Calculated properties

crystal, space group, theory, electronic density of states at the Fermi level N(EF) [per eV per atom]
orthorhombic Zr₂GaGe₃, Amm2, r2SCAN meta-GGA, 0.26
monoclinic Ba₃Rh₂Au₂, C2/m, r2SCAN meta-GGA, 0.39
orthorhombic Ca₅IrAu₂, Pbam, r2SCAN meta-GGA, 0.38
orthorhombic Ca₃RhN₃, Cmcm, r2SCAN meta-GGA, 0.39
Sr2Cu4GeP3, P-4m2, r2SCAN meta-GGA, 0.33
hexagonal CaNiZn, P6₃/mmc, r2SCAN meta-GGA, 0.49
tetragonal Ca₂Pt₃AgGa₄, P4̄m2, r2SCAN meta-GGA, 0.50
monoclinic Y₆Si₂C, P2₁/c, r2SCAN meta-GGA, 0.61